(110)-oriented orthorhombic ZrGeTe4 surface (Cmc2_1, No. 36), d_slab = 11.5 Å | PBE | electron affinity (EA) 4.24 eV
ZnGeN2 (R3m), (11-20) surface, 8.1 Å film | LDA+U | electron affinity (EA) 5.50 eV
Ge2SSe (P21/m), sheet, 3 layers | LDA | electron affinity (EA) 3.89 eV
(001)-oriented monoclinic VCa2N3 surface (C2/c, No. 15), d_slab = 17.2 Å | PBE0 | electron affinity (EA) 2.06 eV
(11-20)-oriented trigonal In2AsP surface (P3m1, No. 156), d_slab = 6.3 Å | PBEsol | electron affinity (EA) 4.30 eV
(100)-oriented orthorhombic Cs2Se3 surface (Cmc2_1, No. 36), d_slab = 4.1 Å | PBE0@PBE | electron affinity (EA) 2.39 eV
GaAl4As5 (Imm2), (010) surface, 10.1 Å film | HSE06@PBE | electron affinity (EA) 4.23 eV
quartz (silica) (P3_221, No. 154), (0001) facet, d_slab = 7.3 Å | r2SCAN | electron affinity (EA) 4.45 eV; vs lab value: SiO2 (amorphous): electron affinity 0.9 eV (300 K, approximate)
zinc-blende CdTe (F-43m), (110) surface, 11.7 Å film | LAK | electron affinity (EA) 3.81 eV; vs lab value: CdTe (F-43m): electron affinity 4.28 eV (p-type)
gallium(II) sulfide, sheet | HSE06@PBE | electron affinity (EA) 3.58 eV
B2CSe, sheet | PBE0@PBE (remark: doubtful) | electron affinity (EA) 3.00 eV
(100)-oriented tetragonal Ga2InAs3 surface (I-4m2, No. 119), d_slab = 10.4 Å | HSE06 | electron affinity (EA) 3.87 eV
(10-10)-oriented hexagonal ScAuO2 surface (P6_3/mmc, No. 194), d_slab = 8.4 Å | PBEsol | electron affinity (EA) 3.18 eV
(11-20)-oriented trigonal Cd2MgTe3 surface (P3m1, No. 156), d_slab = 7.0 Å | HSE06@PBE | electron affinity (EA) 3.47 eV
(110)-oriented cubic calcium hydride fluoride surface (F-43m, No. 216), d_slab = 5.8 Å | PBE | electron affinity (EA) 0.98 eV
(001)-oriented B1 lead telluride surface, d_slab = 16.4 Å | HSE06 | electron affinity (EA) 3.66 eV; vs lab value: PbTe (Fm-3m): electron affinity 4.7 eV
(11-20)-oriented trigonal Si2GeSn surface (P3m1, No. 156), 4.1 Å thick hydrogen-passivated film | PBEsol | electron affinity (EA) 3.04 eV
(001)-oriented monoclinic ZrCdY2O6 surface (P2_1/c, No. 14), d_slab = 8.6 Å | PBE | electron affinity (EA) 3.21 eV
(010)-oriented monoclinic yttrium tantalate surface (P2_1/c, No. 14), d_slab = 7.4 Å | revTPSS | electron affinity (EA) 3.80 eV
(100)-oriented t-hafnium oxide surface, d_slab = 5.3 Å | PBEsol | electron affinity (EA) 2.06 eV; vs lab value: HfO2 (phase not stated): electron affinity 2.7 eV
CaMgS2 (R-3m), (10-10) surface, 6.7 Å film | HSEsol | electron affinity (EA) 3.03 eV
monoclinic hafnium trisulfide (P2_1/m, No. 11), sheet, 1L | r2SCAN | electron affinity (EA) 4.78 eV
(11-20)-oriented trigonal ZnHgMgTe3 surface (P3m1, No. 156), d_slab = 4.5 Å | PBEsol | electron affinity (EA) 3.44 eV
In2WO6 (P42/mnm), (001) surface, 19.3 Å film | PBEsol | electron affinity (EA) 3.57 eV
(11-20)-oriented trigonal Li2RbH3 surface (P-3m1, No. 164), d_slab = 10.0 Å | PBEsol (remark: doubtful: the cells may differ in a second way, such as a distortion that only some of them made, so their differences needn't come from the stated change) | electron affinity (EA) 0.80 eV
Ga2AlB2P5 (R3m), (11-20) surface, 7.2 Å film | PBE+D3(BJ) | electron affinity (EA) 4.29 eV
(0001)-oriented β-tin nitride surface (P6_3/m, No. 176), d_slab = 6.9 Å | PBE+D3 | electron affinity (EA) 5.55 eV
(11-20)-oriented trigonal GeSi2C2Sn surface (P3m1, No. 156), d_slab = 7.1 Å | PBEsol | electron affinity (EA) 4.27 eV
β-Si3N4 (P63/m), (0001) surface, 7.3 Å film | PBEsol+D3 | electron affinity (EA) 3.98 eV; vs lab value: Si3N4 (amorphous): electron affinity 2 eV
GaAs, (110) film, about 10 Å thick | PBE+D3 | electron affinity (EA) 4.09 eV
(11-20)-oriented trigonal magnesium germanium nitride surface (P3m1, No. 156), d_slab = 4.9 Å | PBE+D3(BJ) | electron affinity (EA) 4.28 eV
(11-20)-oriented rhombohedral SnGeSSe surface (R3m, No. 160), d_slab = 6.0 Å | HSE06@PBE | electron affinity (EA) 3.99 eV